Compound; Symmetry; Case; Method; Result; experiment
Sc2IrAl; P4/mmm; (110) slab, film thickness 4.7 Å; DFT-HSE06; theoretical E_gap 0.00 eV; -
Cd5S2SeTe2; Cm; (010) surface, 8.7 Å film; DFT-PBEsol; specific surface energy 0.30 J m⁻²; -
Ga2AlBAs4; Cm; V(As)^0 center (site 4 of 4), vs. pure elements, 48 atoms/cell; DFT-PBEsol; energy of formation 3.29 eV; -
Ir8Ni3; C2/m; -; DFT-PBEsol; DOS within ~0.4 eV of E_F 1.183 states/eV per atom; -
Nb3Ir4Zn; P4/mmm; (110) slab, film thickness 6.1 Å; DFT-HSE06; workfunction 4.65 eV; -
Nb8Mo; I4/mmm; (100) slab, film thickness 9.8 Å; DFT-PBEsol; workfunction 3.74 eV; -
RuNi4Al5; C2/m; -; DFT-PBEsol; elastic-constant Debye temperature T_D 492.6 K; -
Al2Te3; Cc; (010) surface, 19.0 Å film; DFT-r2SCAN; theoretical E_gap 1.40 eV; bulk Al2Te3 (phase not stated): band gap = 2.5 eV